Q: What does HSE06 with spin-orbit coupling where it matters, averaged at 300 K, over all directions give for Cu2MgSiTe4 (I-42m)?
A: The direction-averaged hole mass from HSE06 is 0.45 m₀.

Q: What does HSE give for orthorhombic lead niobate (Pnma, #62)?
A: The theoretical min. direct gap is 3.56 eV.

Q: What does r²SCAN give for monoclinic BiLuSrBaO6 (P2_1, #4)?
A: The modulus of elasticity in shear is 71 GPa and the elastic modulus is 180 GPa.

Q: What does r²SCAN give for orthorhombic silver tetrathioarsenate (Pmn2_1, #31)?
A: The net magnetization is 0.00 μB/atom.

Task: estimate the GGA-PBEsol result for the (010) surface of TaBe (Cmcm).
Answer: surface formation energy 2.94 J/m^2

Task: estimate the r²SCAN result for tetragonal Pt7TiCa2As3 (I-4m2, #119).
Answer: bulk modulus K 146 GPa

Task: estimate the r²SCAN result for tetragonal MgAg2GeTe4 (I-42m, #121).
Answer: bulk modulus K 42 GPa

Task: estimate the r2SCAN+rVV10 result for tetragonal TiHf2O6 (P4_2/mnm, #136).
Answer: D_calc 7.87 g/cm³, energy above the lowest-energy combination of other phases 57 meV/atom and cohesive energy (E_coh) 7.58 eV per atom